Calculated properties

With r2SCAN+rVV10, we obtain for bilayer GaSe (parallel, AbbA BccB → AbbA CaaC sliding) (P⊥ = 1 GPa, sites bottom → top, anions uppercase) (remark: not checked against measurements) a shear DW energy (FK model) of 0.866 eV/nm, an energy per unit length of a tensile strain soliton (FK model) of 1.406 eV/nm and a domain wall (DW) width (tensile type, Frenkel-Kontorova estimate) of 5.81 nm.
With HSE06 hybrid DFT, we obtain for the V_P-F complex near the interface of coherently strained In0.5Ga0.5As on InP(001) (at a depth of 2.3 Å in the InP from interface 1) (remark: one site in one model; includes a wider rearrangement of the stack; its depth differs with its charge; not checked against measurements) a F binding energy at fixed charge state q = -1 (free-atom reference, positive = bound) of 4.28 eV.